Simulation summary

monoclinic HgZn₃TeSe₃ in Cm | r²SCAN | average nearest-neighbor distance around Se (CN = 4): 2.536 Å | average nearest-neighbor distance around Te (CN = 4): 2.643 Å
monoclinic Ca₅ZnO₆ in P2/m | MACE-MPA-0 (machine-learned potential) | cell volume per atom: 13 Å3/atom